Within r2SCAN+SOC, ordered BeZnTe$_{0.5}$S$_{1.5}$ (#6) is found to have a formation energy of -0.89 eV/atom.

Within optB88-vdW, 4H-SnS2 (P63mc) is found to have a volume of 23.6 Å³/atom.

MgInBr$_2$Cl (#123) (under uniaxial strain of +2% in the [110] direction) was studied in DFT (r2SCAN), where its volume equals 28.1 Å³/atom.

Within DFT (r2SCAN), Nb$_3$Mo$_3$PtAl (#146) is found to have a density of 10.05 g/cm³, a mean distance to the nearest neighbour of 2.587 Å, a lattice constant a of 7.184 Å, a lattice constant c of 8.742 Å and a mean distance from the Pt site to its 12 nearest neighbours of 2.839 Å.

Nb$_3$W$_2$ (#166) was studied in DFT (r2SCAN), where its density of states within about 0.2 eV of the Fermi level equals 0.781 states/eV per atom.

Within hybrid DFT (HSE06), TiIrRhSn (#119) is found to have a volume of 15.4 Å³/atom.

WAlO4 (Cmmm) (-1% biaxial strain in the (001) plane) was studied in DFT-PBEsol, where its lowest optical phonon at the zone centre (negative if imaginary) equals 137.0 cm⁻¹.

Within DFT (LDA), Hf$_2$Al (#194) is found to have a formation energy of -0.29 eV/atom.

Within MACE-MPA-0 (machine-learned potential), BeInAlSe$_2$S$_2$ (#5) is found to have a shear modulus (Hill average) of 24.21 GPa, a Young's modulus (Hill average) of 62.01 GPa, a highest zone-centre vibration of the computed cell of 494.6 cm⁻¹, an energy of mixing from BeInAlSe4 and BeInAlS4 in the I-4 structure of 12.12 meV/atom, a Poisson's ratio (Hill average) of 0.281 and a longitudinal speed of sound in a polycrystal of 4.567 km/s.

Ga2AlAsSb2 (I-4m2) (-3% uniaxial strain along [110]) was studied in DFT (LDA), where its density of states within about 0.2 eV of the Fermi level equals 0.365 states/eV per atom, its energy relative to the unstrained cell equals 6.491 meV/atom and its uniaxial stress, positive in tension equals -3.398 GPa.

Within DFT (r2SCAN), hexagonal-diamond Ge (under uniaxial strain of +1% in the [1$\bar{1}$00] direction) is found to have a lowest optical phonon at the zone centre (negative if imaginary) of 57.96 cm⁻¹.

B4P2AsSb (P-4m2) was studied in DFT (r2SCAN), where its volume equals 13.6 Å³/atom.

Within PET-OMAD-S (machine-learned potential), rhombohedral BaTiO$_3$ (#160) (+1.6% (0001) biaxial strain) is found to have an energy relative to the unstrained cell of 5.924 meV/atom and a mean in-plane stress, positive in tension of 4.479 GPa.

ordered Al$_{0.625}$In$_{0.375}$ (#38) was studied in mBEEF, where its volume equals 21.1 Å³/atom.

Sr2SnPbSi (Pm) (on the lattice of Sr2SnSiGe) was studied in BEEF-vdW, where its density of states within about 0.2 eV of the Fermi level equals 0.341 states/eV per atom.

Within hybrid DFT (HSE06), La$_2$AlSi$_2$ (#71) is found to have a density of states within about 0.2 eV of the Fermi level of 0.498 states/eV per atom, a shear modulus (Hill average) of 53.46 GPa, a Young's modulus (Hill average) of 129.6 GPa, a Poisson's ratio (Hill average) of 0.212, a longitudinal speed of sound in a polycrystal of 5.346 km/s and a transverse speed of sound in a polycrystal of 3.231 km/s.